Calculated properties

Calculations on MgCdSe2 (space group P-6m2) with PET-MAD-S 1.6 (machine-learned potential) yield a polycrystalline shear modulus in the Voigt-Reuss-Hill approximation of 14.98 GPa, a Young's modulus (Voigt–Reuss–Hill average) of 41.03 GPa, a C11 of 75.17 GPa, a C12 of 60.54 GPa, a C13 of 33.12 GPa and a C33 of 73.71 GPa.